DFT results

r2SCAN+rVV10 run on Ir(111), with a quarter layer of O in fcc hollows (2×2), surface Ir atom (bonded to 9 Ir, and to F of the adsorbate; 1.2 Å below the adsorbate-free surface's top heavy atom; one of 2 alike) beside intact adsorbed TiF4, coverage 0.98 per nm² (remark: partly dissociated, with a bond stretched by over 18%; a bond of the surface opens) finished: smallest bonded Ir–Ir distance = 2.66 Å, length of the longest iridium–iridium bond = 2.75 Å, bond length between surface Ir and adsorbate F = 2.06 Å
harmonic transition-state theory on RPBE//rev-vdW-DF2 run on the reaction SiH2I2* → SiHI2* + H* on Ni-terminated δ-Ni2Si(100) (axes b < a < c) precovered with 5.7 Cl per nm², 1.05 nm² cell (remark: an adsorbed state may be short-lived; it may split as it lands) finished: base-10 logarithm of the forward reaction rate constant in s⁻¹ at 200 °C = 10.6, base-10 logarithm of the forward reaction rate constant in s⁻¹ at 300 °C = 11.0, base-10 logarithm of the forward reaction rate constant in s⁻¹ at 400 °C = 11.2
PBEsol on r2SCAN geometries run on an extra P atom in amorphous Ti35Al15N50, relaxed from the largest voids, mean over sites (remark: the same calculation in r2SCAN missed its lab check; a learned potential made the glass; other atoms move most in some hops; some hops don't start from their lowest state; single hops understate the barrier to diffusion) finished: smallest single-jump activation barrier = 1.25 eV, E_sol at the saddle point of the easiest hop, referenced to bulk P = 1.19 eV
r2SCAN+rVV10 run on Ge-doped rocksalt Zn₀.₆₇Mg₀.₃₃O with Ge on 4.17% of cation sites and charge-compensating cation vacancies on 4.17%, stress-free, one quasi-random Zn28Mg16Ge2O48 cell finished: effective coordination number (ECN) of Zn = 5.9, mean bond length at Zn sites = 2.118 Å, effective coordination number (ECN) of Mg = 5.9, mean bond length at Mg sites = 2.095 Å, effective coordination number (ECN) of Ge = 5.9, mean bond length at Ge sites = 1.918 Å